Within optB86b-vdW, SnTe<sub>3</sub> (space group #11) is found to have a net magnetic moment of 0.00 μB/atom.

Within r2SCAN+rVV10, CaNb2Ir2 (space group I4/mmm) is found to have a net magnetic moment of 0.00 μB/atom.

Mn<sub>2</sub>Ni<sub>6</sub>PbTe<sub>3</sub>O<sub>18</sub> (space group #176) was studied in r2SCAN+U, where its net magnetic moment equals 0.00 μB/atom.

orthorhombic ZnSnN2 (space group Pna21) was studied in r2SCANh, where its net magnetic moment equals 0.00 μB/atom.

RuMg<sub>2</sub>Y<sub>3</sub> (space group #65) was studied in r2SCAN, where its net magnetic moment equals 0.00 μB/atom.

Within r2SCAN+rVV10, K3TeF7 (space group Cm) is found to have a net magnetic moment of 0.00 μB/atom.

Within LDA, Pb<sub>31</sub>GeSe<sub>32</sub> (space group #160) is found to have a net magnetic moment of 0.00 μB/atom.

Within r2SCAN, GaCo<sub>5</sub>Mn<sub>4</sub> (space group #123) is found to have a net magnetic moment of 0.00 μB/atom.

ScSbS3 (space group R-3m) was studied in r2SCAN+rVV10, where its net magnetic moment equals 0.00 μB/atom.

Ag2InGaS4 (space group I-4) was studied in r2SCAN+rVV10, where its net magnetic moment equals 0.00 μB/atom.

Within r2SCAN+U, Ti<sub>2</sub>PdO<sub>6</sub> (space group #136) is found to have a net magnetic moment of 0.00 μB/atom.

Within PBEsol, Mn<sub>13</sub>Ge<sub>2</sub> (space group #2) (remark: the magnetic order is undecided) is found to have a net magnetic moment of 0.03 μB/atom.

CaLa5Sn3 (space group P63/mcm) was studied in r2SCAN, where its net magnetic moment equals 0.38 μB/atom.

Within r2SCAN, Al<sub>2</sub>Cu<sub>9</sub>La<sub>3</sub> (space group #71) is found to have a net magnetic moment of 0.00 μB/atom.

Within r2SCAN, Y5Nb2O12 (space group C2/m) is found to have a net magnetic moment of 0.00 μB/atom.

PbGeS2 (space group P21/c) was studied in r2SCAN+rVV10, where its net magnetic moment equals 0.00 μB/atom.